Computed values

Within r2SCAN+rVV10, the band of the Si-O stretch of OH bonded to Si (mixed with the motion of the slab's own bonds; bend of OH bonded to Si; the higher in wavenumber of 2 such; 2 modes per cell) at the reacting site after the step O-SiH2I* + H2O → O-SiH2(OH)* + HI (earlier: SiH2I2 binds at O-H and loses I as HI) on α-cristobalite SiO2(101) with a single-silanol density of 4.9 nm⁻² (in-plane cell area of 1.6 nm²) (remark: such values missed their lab check in r2SCAN+rVV10; the product may have lower forms) is found to have an intensity-weighted harmonic frequency ΣI_iω_i/ΣI_i of 953 cm⁻¹. Within transition-state theory on HSE06-D3(BJ)//r2SCAN+rVV10, the etch step (*N)2(*NH)SiCl + HF(g) + H2O(g) → (*N)2(*NH)SiF + HCl(g) + H2O(g) (HF replacing Cl, with H2O as the proton's relay) on β-Si3N4(0001) with 6.0 Cl and 6.0 NH per nm² (1.50 nm² cell) (remark: r2SCAN+rVV10 missed its lab check on barriers) is found to have a log10 of the elementary-step rate constant in s⁻¹ from the adsorbed state at T = 25 °C of -13.7, a log10 of the elementary-step rate constant in s⁻¹ from the adsorbed state at T = 250 °C of -3.2 and a log10 of the elementary-step rate constant in s⁻¹ from the adsorbed state at T = 600 °C of 2.3. The etch reaction InF3(s) + NMe3(g) → InF3(NMe3)(g) of bulk crystalline InF3 [R-3c] was studied in HSE06-D3(BJ)//r2SCAN+rVV10 (remark: only r2SCAN+rVV10 has a lab check's verdict), where its overall reaction energy per atom removed equals 1.65 eV. Within r2SCAN, a Ga atom (bonded to 4 O; 3.81 Å from the defect) at interstitial H (charge -1; as H on metal; nearest metals Zn at 1.7 Å, Zn at 1.8 Å, Ga at 3.1 Å, Zn at 3.1 Å and Ga at 3.2 Å) in amorphous oxide with a metal composition of In:Ga:Zn = 3:2:1 (remark: such values missed their lab check; a learned potential made the glass; usually not the lowest form at this charge; the sign means little, as η is near 1) is found to have a C_Q(⁷¹Ga) of 10.9 MHz and an asymmetry parameter η of the electric field gradient tensor of 0.99. the reaction H2* → 2 H* on Al-terminated Al3Ti(110) precovered with 21.4 H per nm² (1.4 nm² cell) was studied in RPBE//rev-vdW-DF2 (remark: not checked against measurements; the surface itself rearranges), where its energy change of the surface reaction, each species adsorbed on its own equals 0.49 eV. The Li–S complex (Li_Ga–S_O) in monoclinic gallium sesquioxide (charge +1, spin 1/2, on the Ga site with 4 O at a mean 1.84 Å and the O site with 3 Ga at a mean 1.91 Å, about C1 symmetry, nucleus: Ga with 5 O at 1.93 to 2.07 Å and 1 S at 2.38 Å, 2.38 Å from the atom with the most spin) was studied in r2SCAN on HSE06 geometries (remark: this charge is never the stable one), where its Voronoi spin population of the atom equals -0.005 electrons. A C atom (bonded to 3 H and C) of intact adsorbed EtNH2 on bare NiAl(110) (coverage 1.08 per nm²) was studied in PBEsol ΔSCF on r2SCAN+rVV10 geometries (remark: not checked against measurements; the hole is probably overscreened in this small cell; a charge-transfer final state, so the main line may lie higher), where its core-level C 1s binding-energy shift (relative to C bonded to 3 H and C in gaseous EtNH2, after adding the adsorbate-free surface's work function) equals 0.34 eV. Within rev-vdW-DF2, SiBr(CH3)2* dissociation to Si(CH3)2* + Br* at the (110) surface of tungsten (remark: this method missed its lab check) is found to have an activation barrier relative to the adsorbed reactant of 0.03 eV. Within r2SCAN+rVV10//rev-vdW-DF2, SiH3Cl* → SiH2Cl* + H* on Co/Si-terminated CoSi(100) with 1.9 EtCp/nm² preadsorbed (in-plane cell area 1.56 nm²) (remark: the same calculation in rev-vdW-DF2 missed its lab check on clean surfaces' barriers; the slab's lower magnetic state isn't used; the clean surface's value is doubtful; the clean surface's cell may differ in width) is found to have a difference in gas-referenced transition-state energy between the covered and clean surfaces (covered − clean) of 0.11 eV. a 0°-aligned CdCl2-on-HfSe2 heterobilayer with AbC-BcA stacking order (anion positions in capital letters, lowest plane first, strained to remove the lattice mismatch) was studied in rev-vdW-DF2 (remark: not checked against measurements), where its electrostatic potential difference (vacuum above minus vacuum below) equals 18.3 mV, its interlayer shear mode frequency in the rigid-layer approximation equals 12.2 cm⁻¹ and its out-of-plane rigid-layer mode frequency equals 29.2 cm⁻¹. 3C-SiC (space group F-43m) with 1.56% of the C atoms replaced by Pb (7.6×10²⁰ cm⁻³) (neutral dopants in a periodic supercell, undoped r2SCAN lattice parameters, without SOC) was studied in LAK on r2SCAN geometries (remark: not checked against measurements), where its calculated centroid of the lowest in-gap impurity band above the VBM equals 0.94 eV, its calculated bottom of the lowest dopant-induced band in the gap, with respect to the VBM equals 0.77 eV, its calculated top of the lowest impurity-state band in the gap above the valence band maximum equals 1.43 eV, its occupancy of the lowest in-gap impurity band equals 100 %, its Pb contribution to the lowest impurity band within the band gap equals 33 % and its projection onto Pb's neighbours of the lowest-lying in-gap impurity band equals 23 %. Within r2SCAN, As-site-doped AlAs (F-43m) with 3.4×10²⁰ C atoms per cm³ (1.56% of that sublattice) (neutral dopants in a periodic supercell, undoped r2SCAN lattice parameters, without SOC) (remark: not checked against measurements) is found to have a doped-to-undoped band velocity ratio at the Fermi surface, corrected for supercell band folding of 0.98, an unfolded spectral weight at the Fermi level of 97 %, a C character of the band at the Fermi surface of 0.9 % and a fraction of the band on the replaced host atom prior to doping, at the Fermi surface of 1.3 %.